Task: estimate the r²SCAN+rVV10 result for an interstitial O defect in the near-interface region of an amorphous HfO₂/monolayer WS₂ stack (0.3 Å into the monolayer WS2 from interface 1, bonded to 3 Hf at charge +1, bonded to 3 Hf at charge -2) (remark: one site in one model; one charge is only metastable; includes a wider rearrangement of the stack; the defect moves or rebonds away from this site; not converged with the cell's size; its depth differs with its charge; the same calculation in HSE06 missed its lab check).
Answer: transition level above valence band of monolayer WS2 (+1/0) -1.23 eV and transition level above valence band of monolayer WS2 (0/-1) 1.86 eV